Simulation summary

At the r2SCAN+rVV10 level, a free-standing (110) film of 10 cation layers cut from polar orthorhombic (Pca21) HfO2 (polar axis c, bare) (remark: not checked against measurements) shows a spacing between cation layers 1 and 2 (counted from the surface, mean of both faces) of 1.299 Å, a spacing between cation layers 2 and 3 (counted from the surface, mean of both faces) of 2.202 Å, a spacing between cation layers 3 and 4 (counted from the surface, mean of both faces) of 1.495 Å, a spacing between cation layers 4 and 5 (counted from the surface, mean of both faces) of 2.087 Å and a spacing between cation layers 5 and 6 (counted from the surface, mean of both faces) of 1.539 Å.

At the PBEsol on r2SCAN+rVV10 geometries level, a shorted capacitor of polar (Pca21) ZrO2 (001) between N-ended WN(0001) electrodes (8 cation planes thick, NiAs-type WN strained to fit the film, abrupt single-domain model, polarization counted from cubic fluorite) (remark: the same calculation in r2SCAN+rVV10 missed its lab check; the electrode is strained by up to 6.8%; an electrode reconstructed; includes any change in the interface's bonding) shows a change in the electron barrier on polarization switching (pointing away from the electrode minus toward it) of -1.53 eV.

According to r2SCAN+rVV10, (001)-oriented polar orthorhombic Hf0.5Zr0.5O2 (space group Pca2_1) between short-circuited oxygen-terminated RuO2(100) electrodes (8 cation planes thick, ordered alloy, rutile RuO2 strained to fit the film, abrupt single-domain model, polarization counted from cubic fluorite, polarized from bottom to top, with one O moved from the film's outermost layer into the electrode at the bottom interface, one per 79 Å², neutral cell) (remark: not checked against measurements; the film became distorted at an interface) has a number of electrons that the defect gives the bottom electrode's own atoms (Bader) of -0.01, a number of electrons that the defect gives the top electrode's own atoms (Bader) of 0.12, a Bader charge of the moved O of -0.65 e and a depth of the moved O past the electrode's first metal plane of 1.97 Å.

At the RPBE ΔSCF on r2SCAN+rVV10 geometries level, a Cl atom (in Cl2MoO2; bonded to Mo, and to Ru of the surface) of reacted MoO2Cl2 (split into Cl2MoO (on Al and Ru) and O (on Al and Ru)) on bare RuAl(110) (coverage 1.00 per nm²) (remark: its lab check passed, but had no case like this; other products may be lower) shows a core-level Cl 2p3/2 binding energy (from the Fermi level, calibrated to one measured line) of 198.83 eV.